compound; system; method; remark; result
reaction TiCpNCl2* → TiCpNCl* + Cl* on N/Ti-terminated TiN(100); -; RPBE//rev-vdW-DF2; -; forward barrier Ea,fwd, referenced to the adsorbed reactant 0.82 eV
a-MgSiO3; reaction Mg-O + H2O → Mg-OH + H-O of one molecule with one Mg-O bond, at one 1.99 Å bond picked as typical, with the attacked Mg bonded to 5 O, and the leaving O to 1 Si and 2 Mg at angles of 121° and 145° to the bond; r²SCAN+rVV10; "a learned potential made the glass; other bonds change too; rough, as the saddle's unstable mode wasn't resolved; the attacked bond doesn't fully break; the product is barely a minimum"; ZPE of the transition state minus that of the free gas and the empty glass 0.11 eV
gas-phase DI channel e⁻ + C3F6 → 2e⁻ + CF2CFCF2⁺ + F; parent molecule: hexafluoropropene; B2GP-PLYP-D3(BJ)//ωB97X-D3(BJ); this method's mean absolute error is over its lab check's limit; thermochemical threshold at 0 K 12.73 eV
chlorinated monoclinic HfO2(-111) surface at a Cl coverage of 9.2 nm⁻²; reaction Hf* + TMEDA(g) → Hf(TMEDA)* (TMEDA = tetramethylethylenediamine) at a top Hf atom (originally bonded to 4 O and 3 Cl), 1.31 nm² cell; ωB97M-V//r²SCAN+rVV10; "not checked against measurements; includes the strain of a crowded layer; may include a rearrangement of the surface"; energy change on ligand uptake -1.92 eV